DFT results

Hf(NH)(ads) → Hf(ads) + NH(ads) on HfN(100) with mixed Hf/N termination was studied in rev-vdW-DF2 (remark: this method missed its lab check; the program warned about an electronic state), where its activation barrier from the adsorbed reactant equals 2.36 eV.